First-principles data

crystal; space group; functional; result
C24H16Cu2FeI4N8; P-1; r²SCAN+rVV10; "average partial charge on copper by Bader partitioning 0.65 e; average partial charge on iron by Bader partitioning 1.40 e; average partial charge on carbon by Bader partitioning 0.25 e; average partial charge on nitrogen by Bader partitioning -1.37 e; average partial charge on hydrogen by Bader partitioning 0.10 e; average partial charge on iodine by Bader partitioning 0.15 e"
Y2Ni3GaSn4; P-4m2; r2SCAN meta-GGA; "average partial charge on yttrium by Bader partitioning 1.69 e; average partial charge on nickel by Bader partitioning -0.68 e; average partial charge on gallium by Bader partitioning -0.08 e; average partial charge on tin by Bader partitioning -0.32 e"
CsCuAlF6; #62; r²SCAN+U; "average partial charge on cesium by Bader partitioning 0.94 e; average partial charge on copper by Bader partitioning 1.48 e; average partial charge on aluminum by Bader partitioning 2.64 e; average partial charge on fluorine by Bader partitioning -0.84 e"
RbNaHgCl4; #11; r²SCAN+rVV10; "average partial charge on rubidium by Bader partitioning 0.88 e; average partial charge on sodium by Bader partitioning 0.88 e; average partial charge on mercury by Bader partitioning 0.84 e; average partial charge on chlorine by Bader partitioning -0.65 e"
Cu3Au2Zn3; #47; r2SCAN meta-GGA; "average partial charge on copper by Bader partitioning 0.10 e; average partial charge on gold by Bader partitioning -0.75 e; average partial charge on zinc by Bader partitioning 0.40 e"
Sc5Sb2; #63; r2SCAN meta-GGA; "average partial charge on scandium by Bader partitioning 0.91 e; average partial charge on antimony by Bader partitioning -2.16 e"
Ca3Cu4Si4; #71; r2SCAN meta-GGA; "average partial charge on calcium by Bader partitioning 1.40 e; average partial charge on copper by Bader partitioning -0.47 e; average partial charge on silicon by Bader partitioning -0.58 e"
Pt2CuAg; #160; r2SCAN meta-GGA; "average partial charge on platinum by Bader partitioning -0.29 e; average partial charge on copper by Bader partitioning 0.37 e; average partial charge on silver by Bader partitioning 0.20 e"
KPr(SO4)2; #2; r2SCAN meta-GGA; "average partial charge on potassium by Bader partitioning 0.90 e; average partial charge on praseodymium by Bader partitioning 2.40 e; average partial charge on sulfur by Bader partitioning 4.09 e; average partial charge on oxygen by Bader partitioning -1.43 e"
La2Ag2Sn; #127; r2SCAN meta-GGA; "average partial charge on lanthanum by Bader partitioning 1.37 e; average partial charge on silver by Bader partitioning -0.92 e; average partial charge on tin by Bader partitioning -0.91 e"
Y3Ir2Pd; #123; r2SCAN meta-GGA; "average partial charge on yttrium by Bader partitioning 1.68 e; average partial charge on iridium by Bader partitioning -1.81 e; average partial charge on palladium by Bader partitioning -1.42 e"
V7(PO4)6; P-1; r²SCAN+U; "average partial charge on vanadium by Bader partitioning 1.86 e; average partial charge on phosphorus by Bader partitioning 3.89 e; average partial charge on oxygen by Bader partitioning -1.51 e"